Calculated properties

Calculations on a Bi(Cd) center in ordered Mg0.75Cd0.25Te (space group P-43m) (an ordered alloy, in the growth that favours it most, with chemical potentials relative to the elements of 0 eV for Bi and -0.59 eV for Cd) with r2SCAN+rVV10 with HSE06 band edges (remark: an unsure finite-size correction; not checked against measurements) yield a formation energy E_f of the defect with charge +3 for a Fermi level at the top of the valence band of 0.34 eV.
Calculations on a Cu(Ga) center in ordered Ga0.75Al0.25P (space group P-43m) (an ordered alloy, in the growth that favours it most, with chemical potentials relative to the elements of -0.08 eV for Cu and -0.84 eV for Ga) with r2SCAN with HSE06 band edges (remark: not checked against measurements) yield a formation energy E_f of the defect with charge 0 for a Fermi level at the top of the valence band of 1.64 eV and a formation energy E_f of the defect with charge -2 for a Fermi level at the top of the valence band of 3.32 eV.
Calculations on a Rh(Al) center in ordered Ga0.5Al0.5Sb (space group P-4m2) (an ordered alloy, with the pure elements as reservoirs) with HSE06 (remark: a hybrid suits this metal reservoir poorly; not checked against measurements) yield a formation energy E_f of the defect with charge -1 for a Fermi level at the top of the valence band of 2.06 eV and a formation energy E_f of the defect with charge -2 for a Fermi level at the top of the valence band of 3.03 eV.
With HSE06, we obtain for an As(O) center in monoclinic zirconium dioxide (space group P2_1/c) (on the 4e site with 3 Zr + 1 O neighbours at a mean 2.21 Å, with the pure elements as reservoirs) (remark: an unsure finite-size correction; not checked against measurements) a formation energy E_f of the defect with charge +7 for a Fermi level at the top of the valence band of -7.46 eV.
With r2SCAN with HSE06 band edges + a polaron self-interaction correction, we obtain for a Sr(Hf) center in ordered Hf0.5Zr0.5O2 (space group P2_1) (an ordered alloy, in the growth that favours it most, with chemical potentials relative to the elements of -5.72 eV for Sr and -9.21 eV for Hf) (remark: not checked against measurements) a formation energy E_f of the defect with charge -1 for a Fermi level at the top of the valence band of 5.19 eV.
Calculations on a Li(Al) center in ordered Ga0.25Al0.75P (space group P-43m) (an ordered alloy, in the growth that favours it most, with chemical potentials relative to the elements of -1.19 eV for Li and -1.38 eV for Al) with r2SCAN with HSE06 band edges + a polaron self-interaction correction (remark: not checked against measurements) yield a formation energy E_f of the defect with charge -1 for a Fermi level at the top of the valence band of 3.36 eV.
Calculations on a Ce(Li) center in ferroelectric lithium tantalate (in the growth that favours it most, with chemical potentials relative to the elements of -3.32 eV for Ce and -1.49 eV for Li) with r2SCAN with HSE06 band edges (remark: not checked against measurements) yield a formation energy E_f of the defect with charge +3 for a Fermi level at the top of the valence band of -10.27 eV, a formation energy E_f of the defect with charge +2 for a Fermi level at the top of the valence band of -7.15 eV, a formation energy E_f of the defect with charge +1 for a Fermi level at the top of the valence band of -2.10 eV and a defect formation energy at mid-gap of -2.11 eV.
Calculations on a Si(i) center in BiSbTe3 (space group P2/m) (an ordered alloy, in the growth that favours it most, with chemical potentials relative to the elements of -0.1 eV for Si) with r2SCAN+rVV10 with HSE06 band edges (remark: an unsure finite-size correction; a lower state may be missing; not checked against measurements) yield a formation energy E_f of the defect with charge +4 for a Fermi level at the top of the valence band of 0.51 eV, a formation energy E_f of the defect with charge +3 for a Fermi level at the top of the valence band of 0.94 eV, a formation energy E_f of the defect with charge +2 for a Fermi level at the top of the valence band of 1.20 eV and a defect formation energy at mid-gap of 1.72 eV.
With r2SCAN with HSE06 band edges, we obtain for Au on Zn's site in Zn4SeS3 (space group P-43m) (an ordered alloy, in the growth that favours it most, with chemical potentials relative to the elements of -0.26 eV for Au and -1.7 eV for Zn) (remark: not checked against measurements) a formation energy E_f of the defect with charge +2 for a Fermi level at the top of the valence band of 1.44 eV, a formation energy E_f of the defect with charge +1 for a Fermi level at the top of the valence band of 1.09 eV, a formation energy E_f of the defect with charge -1 for a Fermi level at the top of the valence band of 2.63 eV and a defect formation energy at mid-gap of 1.12 eV.
With r2SCAN with HSE06 band edges, we obtain for a Bi(B) center in boron nitride (space group F-43m) (in the growth that favours it most, with chemical potentials relative to the elements of 0 eV for Bi and -1.6 eV for B) (remark: not converged with the cell's size; not checked against measurements) a formation energy E_f of the defect with charge +1 for a Fermi level at the top of the valence band of 12.77 eV, a formation energy E_f of the defect with charge 0 for a Fermi level at the top of the valence band of 16.73 eV and a defect formation energy at mid-gap of 15.66 eV.
With r2SCAN with HSE06 band edges, we obtain for a Li(Sr) center in Aurivillius-phase SBT (space group Cmc2_1) (in the growth that favours it most, with chemical potentials relative to the elements of -2.93 eV for Li and -6.07 eV for Sr) (remark: not checked against measurements) a formation energy E_f of the defect with charge +1 for a Fermi level at the top of the valence band of 1.50 eV, a formation energy E_f of the defect with charge -1 for a Fermi level at the top of the valence band of 2.71 eV and a defect formation energy at mid-gap of 0.83 eV.
With r2SCAN with HSE06 band edges + a hydrogenic model with r2SCAN's band mass, we obtain for a Te(P) center in ordered In0.5Al0.5P (space group P-4m2) (in the growth that favours it most, with chemical potentials relative to the elements of -0.38 eV for Te and -0.18 eV for P) (remark: not converged with the cell's size; not checked against measurements) a formation energy E_f of the defect with charge 0 for a Fermi level at the top of the valence band of 1.83 eV.
Calculations on interstitial Si in InAl3P4 (space group P-43m) (an ordered alloy, in the growth that favours it most, with chemical potentials relative to the elements of 0 eV for Si) with r2SCAN with HSE06 band edges (remark: a lower state may be missing; not checked against measurements) yield a formation energy E_f of the defect with charge +2 for a Fermi level at the top of the valence band of 1.46 eV, a formation energy E_f of the defect with charge +1 for a Fermi level at the top of the valence band of 2.91 eV, a formation energy E_f of the defect with charge -1 for a Fermi level at the top of the valence band of 6.34 eV, a formation energy E_f of the defect with charge -2 for a Fermi level at the top of the valence band of 8.73 eV and a defect formation energy at mid-gap of 3.86 eV.
Calculations on Nb on As's site in α-As2Te3 (space group C2/m) (on the 4i site with 6 Te neighbours at a mean 2.87 Å, in the growth that favours it most, with chemical potentials relative to the elements of -1.89 eV for Nb and -0.01 eV for As) with r2SCAN+rVV10 with HSE06 band edges (remark: not converged with the cell's size; not checked against measurements) yield a formation energy E_f of the defect with charge 0 for a Fermi level at the top of the valence band of 1.36 eV, a formation energy E_f of the defect with charge -1 for a Fermi level at the top of the valence band of 1.98 eV and a formation energy E_f of the defect with charge -2 for a Fermi level at the top of the valence band of 2.56 eV.
Calculations on a W(Mg) center in ordered Mg0.5Zn0.5Se (space group P-4m2) (an ordered alloy, in the growth that favours it most, with chemical potentials relative to the elements of 0 eV for W and -2.03 eV for Mg) with r2SCAN+rVV10 with HSE06 band edges (remark: the defect may not keep this charge in a larger cell; an unsure finite-size correction; not checked against measurements) yield a formation energy E_f of the defect with charge +4 for a Fermi level at the top of the valence band of 0.51 eV.
With r2SCAN with HSE06 band edges, we obtain for a W(Al) center in ordered Ga0.875Al0.125As (space group F-43m) (an ordered alloy, in the growth that favours it most, with chemical potentials relative to the elements of 0 eV for W and -1.09 eV for Al) (remark: not checked against measurements) a formation energy E_f of the defect with charge +3 for a Fermi level at the top of the valence band of 2.50 eV, a formation energy E_f of the defect with charge +1 for a Fermi level at the top of the valence band of 1.88 eV, a formation energy E_f of the defect with charge 0 for a Fermi level at the top of the valence band of 2.82 eV, a formation energy E_f of the defect with charge -1 for a Fermi level at the top of the valence band of 4.12 eV and a defect formation energy at mid-gap of 2.62 eV.